Calculated properties

crystal & space group & case & functional & lowest optical phonon at the zone centre (negative if imaginary) [cm⁻¹] \\
\hline
Cu10CoNi intermetallic & I4/mmm & - & DFT-r2SCAN & 91.48 \\
1T-ZrTe2 & P-3m1 & +4.5% uniaxial strain along [1-100], other dimensions held & rVV10 & 92.63 \\